## AlBiO3 (space group R-3), +2.4% biaxial strain in the (0001) plane
PBE+D3(BJ) results
elastic strain energy: 10.43 meV atom⁻¹
mean in-plane stress σ$_{∥}$ (positive = tensile): 5.018 GPa

## C (space group R-3m), -1% uniaxial strain along [11-20]
GFN1-xTB (tight binding) results
elastic strain energy: 2.907 meV atom⁻¹
uniaxial stress (tension positive): -10.90 GPa

## TiSnS4 (space group P-3m1), +0.8% biaxial strain in the (0001) plane
PET-MAD-S 1.6+D3(BJ) (machine-learned potential) results
elastic strain energy: 1.469 meV atom⁻¹
mean in-plane stress σ$_{∥}$ (positive = tensile): 1.352 GPa

## ordered Ga$_{0.8}$Al$_{0.2}$P (space group #160), under +2.25% shear between [11$\bar{2}$0] and [1$\bar{1}$00]
PET-OMat-S+D3(BJ) (machine-learned potential) results
elastic strain energy: 1.816 meV atom⁻¹
shearing stress (τ): 1.242 GPa

## ordered ScGa$_{0.5}$Al$_{0.5}$O$_{3}$ (space group #8), uniaxial strain ∥ [010]: -1%
PBEsol results
elastic strain energy: 0.980 meV atom⁻¹
uniaxial stress (tension positive): -2.915 GPa

## Pt$_{2}$Cu$_{3}$ (space group #166), ε$_{biax}$ = +1% in the (11$\bar{2}$0) plane
MEAM (force field) results
elastic strain energy: 2.110 meV atom⁻¹
mean in-plane stress σ$_{∥}$ (positive = tensile): 2.501 GPa

## AgCrP2Se6, sheet, +3.6% uniaxial strain in its plane, at right angles to a shortest lattice vector, other dimensions held
SevenNet-0 (machine-learned potential) results
elastic strain energy: 4.370 meV atom⁻¹
2D uniaxial stress σ (positive in tension): 1.082 N/m

## Hf$_{4}$Zr$_{2}$NbN$_{7}$ (space group #12), uniaxial strain ∥ [001]: +3%
MACE-MPA-0 (machine-learned potential) results
elastic strain energy: 8.651 meV atom⁻¹
uniaxial stress (tension positive): 7.685 GPa